Computed values

amorphous Si3N4 surface with 4.3 NH2 nm⁻² and 4.3 NH nm⁻², reaction Mo(CO)6 → MoC6O6(NH2)* (in which the surface's Si-N bond parts, with what it took from the surface in brackets) at a full inhibitor layer of benzenethiol (bound by PhSH + NH2* → C6H5S* + NH3; 3.4 per nm²), 1.16 nm² periodic slab model by HSE06-D3(BJ)//r2SCAN+rVV10 (remark: not checked against measurements; its edge-sharing tetrahedra may be unusually reactive; one patch of a glass that a learned potential made; the slab has a lower form) → apparent barrier (transition state vs. separated reactants) 2.49 eV, reaction barrier from the adsorbed state 2.99 eV, transition-state energy difference between the inhibited and uninhibited surfaces (inhibited − uninhibited, each at its best site) 1.61 eV, reaction energy from the separated reactants to the adsorbed products 0.81 eV
MnP-structured NiSi(010) with 1 Si adatom/cell, surface cell area 114 Å² by PBEsol + Boltzmann transport (remark: the same calculation in r2SCAN missed its lab check on pure metals) → diffuse scattering fraction 1 - p (0 for specular scattering) 0.827, resistivity size-effect coefficient per surface, Δρ × t, thick-film limit, average over current directions 17.98 μΩ cm nm, (ρ − ρ_bulk)·d per surface of a thick film, current parallel to [100] 14.18 μΩ cm nm, (ρ − ρ_bulk)·d per surface of a thick film, current parallel to [001] 21.79 μΩ cm nm, diffuse scattering cross-section per defect, σ_diff 49.4 Å², added resistivity × thickness versus the clean surface, scaled to one defect per nm² 10.73 μΩ cm nm